## L12 Ni₃Ge, substitutional Re on the Ni site, substituted fraction x = 1/24
PBEsol results
density of states N(E) averaged over approximately E_F ± 0.4 eV: 0.753 states/eV per atom

## Y3RhIn2Al3 [P-62m], (10-10) surface, 18.5 Å film
HSE12 results
work function: 3.57 eV

## Y₃AgGa₁₂ [P4/mmm, no. 123], neutral Ga-site vacancy (site 1 of 5), 32-atom supercell
r2SCAN results
mean radial displacement of the defect's first coordination shell (positive outward): -0.066 Å
largest atomic shift in the host crystal: 0.237 Å

## Sc₄TiN₄(100) [I4/m, no. 87], 10.4 Å thin film
HISS results
work function: 1.93 eV

## ordered AlP₀.₂₅As₀.₇₅ [Pmn2₁, no. 31]
HSE06 results
theoretical widest band gap in the vicinity of the Fermi level: 2.023 eV
theoretical electronic gap between occupied and empty levels: 2.023 eV

## Hf₄ZnInC₂ [P-6m2, no. 187]
PET-MAD-S 1.6 (machine-learned potential) results
remark: without LO-TO splitting
highest Γ-point phonon frequency: 579 cm⁻¹

## Na₂LiCoH₆ [P-3m1, no. 164], neutral Li-on-Co antisite, 60-atom supercell
HSE06 results
theoretical widest band gap in the vicinity of the Fermi level: 2.303 eV
theoretical electronic gap between occupied and empty levels: 1.613 eV
total spin moment per cell: 2 μ_B
highest spin magnetic moment among all atomic sites: 0.232 μ_B

## Ca2HfZrSb4 [P2/m], neutral Zr-on-Hf antisite, 32-atom cell
AM05 results
density of states N(E) averaged over approximately E_F ± 0.4 eV: 0.288 states/eV per atom

## Ag₈CuIn₅ [P3m1, no. 156]
HSE06 results
ΔH_f: 0.05 eV atom⁻¹

## CaAu₂In₂(100) [I4/mmm, no. 139], 6.5 Å thin film
PBEsol results
remark: doubtful
density of states N(E) averaged over approximately E_F ± 0.2 eV: 0.676 states/eV per atom

## DyRuAsO(100) [P4/nmm, no. 129], 4.0 Å thin film
PBEsol results
work function: 4.39 eV

## SrCuGe [P4/nmm], neutral Ge interstitial, 24-atom cell
PBEsol results
density of states N(E) averaged over approximately E_F ± 0.4 eV: 0.412 states/eV per atom